| Compound | Space group | System | Method | Remark | Result | observed |
|---|---|---|---|---|---|---|
| SnCsSe2S | P-1 | (1 0 0) facet | r2SCAN+rVV10 | - | surface energy σ 0.3 J m-2 | - |
| Ru4Ti3ScLa8O24 | P-1 | - | DFT-r2SCAN | - | formation energy from the elements -3.1 eV/atom | - |
| Ta4Ti6Hg4O25 | C2 | - | r2SCAN+U | - | density ρ 7.45 g/cm3; decomposition energy ΔE_d (compound minus competing phases) 35 meV atom⁻¹ | - |
| copper strontium tin selenide | Ama2 | - | r2SCAN+rVV10 | - | density ρ 5.48 g/cm3; decomposition energy ΔE_d (compound minus competing phases) 30 meV atom⁻¹; E_coh per atom 3.87 eV/atom | - |
| iron vanadate-II | - | - | r2SCAN+U | - | total magnetic moment per atom 0.0 μ_B/atom | - |
| ordered W0.5Mo0.5Te2 | P-6m2 | - | G0W0 with spin-orbit coupling | - | calculated band gap 0.9 eV | - |
| Mn10RhPd33I2 | Amm2 | - | DFT-r2SCAN | - | formation energy from the elements -0.3 eV/atom | - |
| BaAc2O4 | I-42d | - | DFT-r2SCAN | - | total magnetic moment per atom 0.0 μ_B/atom | - |
| PtCaSiO5 | P2_12_12_1 | - | DFT-r2SCAN | - | mean atomic volume 12 Å^3/atom | - |
| Al5GaIn5ScO18 | Cm | - | DFT-r2SCAN | - | bulk modulus B_0 162 GPa | - |
| Ca3C18F2 | P-62m | - | a learned potential, on slabs that it relaxed and DFT didn't | - | area-weighted surface energy of the Wulff shape (MLIP-relaxed slabs, no DFT relaxation) 0.65 J m-2; relative area of the predominant {hkl} family on the equilibrium crystal shape (ECS), from MLIP-optimized slabs without DFT reoptimization 39 %; flatness of the equilibrium crystal shape from slabs relaxed with a machine-learning potential rather than DFT 5.05; elongation of the equilibrium crystal shape from slabs relaxed with a machine-learned potential rather than DFT 1; equilibrium morphology sphericity (slabs optimised by ML potential, not by DFT) 0.61 | - |
| BiInO4 | P2/c | - | DFT-r2SCAN | - | density ρ 8.22 g/cm3; decomposition energy ΔE_d (compound minus competing phases) 28 meV atom⁻¹; E_coh per atom 3.97 eV/atom | - |
| zinc tungstate | P-43m | (1 1 0) facet | DFT-r2SCAN | - | surface energy σ 0.7 J m-2 | - |
| Sc5Te8 | C2/m | - | r2SCAN+rVV10 | - | density ρ 5.28 g/cm3; decomposition energy ΔE_d (compound minus competing phases) 29 meV atom⁻¹; E_coh per atom 4.52 eV/atom; DOS at E_F 0.28 per eV per atom | - |
| GaCd2NaTe4 | Pmn2_1 | - | DFT-HSE06 | - | calculated band gap 1.8 eV | - |
| Si2C2O | R-3m | - | DFT-r2SCAN | - | formation energy from the elements -0.9 eV/atom | - |
| PtBe12 | I4/mmm | - | DFT-r2SCAN | - | density ρ 4.61 g/cm3; decomposition energy ΔE_d (compound minus competing phases) 130 meV atom⁻¹; E_coh per atom 4.04 eV/atom; DOS at E_F 0.13 per eV per atom | density = 4.521 g/cm³ (X-ray density) |
| PbInPtPd | Cmcm | (0 1 0) facet | DFT-PBEsol | - | surface energy σ 0.6 J m-2 | - |
| V3Sr3Ba2O13 | P6_3/m | - | r2SCAN+U | - | calculated direct band gap 1.99 eV | - |
| Zn3Ni2Y | P6/mmm | (11-21) facet, without spin polarization | DFT-PBEsol | - | electron work function 4.0 eV | - |
| TiFeGe2 | Pbam | (001) surface | DFT-r2SCAN | - | surface energy σ 1.3 J m-2 | - |
| Ru2PtGa3 | Cmmm | (110) surface | DFT-r2SCAN | - | electron work function 4.5 eV | - |
| NbCuSe2 | Pnma | without spin polarization | r2SCAN+rVV10 | - | density ρ 6.96 g/cm3; E_coh per atom 4.76 eV/atom; DOS at E_F 0.026 per eV per atom | - |
| V7Li2Si4S16 | P1 | gap: HSE06, wavelength: 589, thickness: 500 | r2SCAN+rVV10 with independent particles and HSE06's gap, where absorption reaches 1 per μm | by direct transitions alone, 0.33 eV above the indirect gap | photon energy at which the absorption coefficient reaches 1 μm⁻¹ 2.90 eV | - |